Within r2SCAN on HSE06 geometries, an O dopant on a N site next to a Si dopant on a B site (O_{N}–Si_{B}) in hexagonal BN (at the measured lattice, charge +1, spin 1/2, about Cs symmetry, nucleus: B with 3 N at 1.44 to 1.46 Å, 3.13 Å from the atom with the most spin) is found to have a quadrupole coupling eQVzz/h of ¹¹B of 3.77 MHz and a net spin on the atom (in its Voronoi cell) of 0.018 electrons.